First-principles data

Q: What does DFT (r2SCAN) give for a neutral O vacancy in Sc2BAs3O12 (P63/m) (O-rich)?
A: The formation energy is 2.6 eV.

Q: What does r²SCAN+rVV10 give for AcPaC$_2$ (R$\bar{3}$m)?
A: The volume is 19 Å³/atom.

Q: What does DFT (r2SCAN) give for Y$_4$C$_7$ (10$\bar{2}$) (P2$_1$/c)?
A: The surface energy is 0.9 J/m2.

Q: What does r²SCAN+rVV10 give for Cu2BeSiTe4 (Pc)?
A: The formation energy is -0.2 eV/atom.

Q: What does HSE06 with spin-orbit coupling give for La3BiO3 (C2/m)?
A: The calculated band gap is 0.9 eV.

Task: estimate the r²SCAN+rVV10 result for Ca$_9$Bi$_2$Te$_6$ (Cmc2$_1$).
Answer: magnetic moment 0.0 μB/atom

Task: estimate the r²SCAN+rVV10 result for Zn$_2$InGaAs$_2$Te$_2$ (Pm).
Answer: density 5.62 g/cm³ and cohesive energy 2.96 eV/atom

Q: What does DFT (r2SCAN) give for Tb$_2$MgNi$_9$Ga$_3$B$_3$ (R$\bar{3}$m)?
A: The formation energy is -0.5 eV/atom.

Task: estimate the hybrid DFT (HSE06) result for BiGa(BO$_3$)$_2$ (R$\bar{3}$).
Answer: formation energy -2.0 eV/atom

Task: estimate the DFT (r2SCAN) result for Na$_2$Ca$_3$Al$_8$Te$_{16}$ (P222).
Answer: density 4.42 g/cm³ and cohesive energy 3.44 eV/atom

Q: What does DFT (r2SCAN) give for CoTeSe (Pbca)?
A: The shear modulus is 47 GPa and the Young's modulus is 118 GPa.

Q: What does DFT (r2SCAN) give for LiAuAl (F$\bar{4}$3m)?
A: The volume is 18 Å³/atom.

Q: What does hybrid DFT (HSE06) give for NaAlSiTeSe$_2$S (P1)?
A: The calculated band gap is 2.9 eV.

Task: estimate the HISS result for Mg$_4$Zn$_3$O$_7$ (Cmmm).
Answer: calculated band gap by HISS 4.78 eV and calculated excess of the least direct gap over the band gap by HISS 1.24 eV

Task: estimate the the study of doping limits (r²SCAN, against HSE06's band edges) result for CuGaBPO6 (Cc).
Answer: p-type doping limit above the valence-band top -0.98 eV and n-type doping limit below the conduction-band bottom 2.17 eV

Q: What does DFT (r2SCAN) give for Sc$_2$AlSi$_2$ (301) (P4/mbm)?
A: The surface energy is 1.4 J/m2.